Calculations on gaseous GeHI (name: iodogermylene) with B2GP-PLYP-D3(BJ)//ωB97X-D3(BJ) (remark: not checked against measurements; probably a little low, as the bonds to iodine come out too short) yield a vertical electron affinity of 1.29 eV and an anion vertical detachment energy of 1.55 eV.

With PBE0-D3(BJ)//ωB97X-D3(BJ), we obtain for gaseous BH (name: boron monohydride) (remark: not checked against measurements) a vertical electron affinity of 0.37 eV.